Computed values

monoclinic niobium titanium germanide NbTiGe2 in P2/m, #10; r²SCAN; ⟨d⟩ from the Nb site to its 12 NNs 2.890 Å
TaNbPd10 in C2/m; r²SCAN; ⟨d⟩ from the Nb site to its 12 NNs 2.756 Å
monoclinic NbAl2 intermetallic in P2/m, #10; r²SCAN; ⟨d⟩ from the Nb site to its 12 NNs 2.860 Å